{"formula": "Ru(0001) surface with a 1/4 ML p(2×2) oxygen adlayer in hcp hollow sites", "case": "intact adsorbed SiF2, θ = 0.99 nm⁻²", "xc": "r²SCAN on r²SCAN+rVV10 geometries", "remark": "a bond of the surface opens", "work function with the adsorbate [eV]": 5.80}
{"formula": "bare Pt(111)", "case": "intact adsorbed O2, coverage 0.94 per nm²", "xc": "r²SCAN on r²SCAN+rVV10 geometries", "work function with the adsorbate [eV]": 5.93}
{"formula": "bare Co(0001)", "case": "reacted WOCl4 (split into Cl3OW (on Co) and Cl (on Co)), coverage 1.19 per nm²", "xc": "r²SCAN on r²SCAN+rVV10 geometries", "remark": "other products may be lower", "work function with the adsorbate [eV]": 5.25}